First-principles data

clean alpha-Al2O3 (0001), ordered monolayer of the phosphonic acid C6H2F5O3P (R-PO(OH)2 → RPO3H* + H*, R = pentafluorophenyl, H* on a surface anion), 2.56 molecules/nm², 1 per cell by r2SCAN+rVV10 on rev-vdW-DF2 geometries (remark: this kind of calculation missed its lab check; such changes were mostly too negative; protons moved, so the layer isn't quite the equation's product; includes a rearrangement of the surface) -> vacuum level shift ΔE_vac on coating, excluding band bending 1.22 eV
shorted metal-ferroelectric-metal structure of Pca2_1 ZrO2(001) with Mo(110) as top and bottom electrodes, 8 cation planes thick, bcc Mo strained to fit the film, abrupt single-domain model, polarization counted from cubic fluorite, with 1 O removed for each outermost cation at its top interface, polarized toward the top interface by TASK on r2SCAN+rVV10 geometries (remark: not checked against measurements) -> out-of-plane electric field in the film (negative when opposite to the polarization) -5.8 MV/cm